Calculated properties

Crystal	Symmetry	System	Theory	Average volume per atom [Å³ per atom]
AuCuAl2Se4	I-4, No. 82	-	SCAN+rVV10	22.4
CrIr3	Pm-3m	-1.5% biaxial strain in the (110) plane	DFT (r2SCAN)	13.5
ordered YOBr0.5I0.5	P4mm, No. 99	-	HSE06+D3	22.4
BeCu2GeSe4	I-42m, No. 121	-	vdW-DF3-opt2	20.4
CdZn2S3	I-4m2, No. 119	+1.5% (001) biaxial strain	DFT-PBEsol	21.2
In4As3Sb	R3m	-	GFN1-xTB (tight binding)	29.7
MgZn5Se6	Pmm2, No. 25	-	DFT-PBEsol	23.0
V2SnPtS8	P3m1, No. 156	-	r2SCAN+rVV10	19.5
RbAgAlF6	C2, No. 5	-	DFT (LDA)	16.0
LaIrPt	P-6m2, No. 187	-	BLYP	24.2
Ca2Cu4Te3Se	Cm	-	DFT (r2SCAN)	22.7
Ca4BiSeSI	I-4m2, No. 119	-	hybrid DFT (HSE06)	29.8